monoclinic Li5InB4 (P2/m, No. 10) by linear response in r²SCAN → λ_ep 0.53
cubic AcOsN3 (Pm-3m, No. 221) by linear response in PBEsol → λ_ep 0.64
cubic PbPdTe (P2_13, No. 198) by linear response in PBEsol → λ_ep 0.34
tetragonal MgHfBi (I4/mmm, No. 139) by linear response in PBEsol → λ_ep 0.18
hexagonal Ta4Cu3 (P6/mmm, No. 191) by linear response in PBEsol → λ_ep 0.55
tetragonal LuScS2 (I4_1/amd, No. 141) by linear response in PBEsol → λ_ep 0.84
tetragonal ThPt3B (P4mm, No. 99) by linear response in PBEsol → λ_ep 0.44
cubic AsTe (Fm-3m, No. 225) by linear response in PBEsol → λ_ep 0.93